| Crystal | Space group | System | Functional | Theoretical energy band gap [eV] |
|---|---|---|---|---|
| MoReS₂Se₂ | Cm | two-dimensional (2D) nanosheet, 2-layer-thick film | vdW-DF-cx | 0.00 |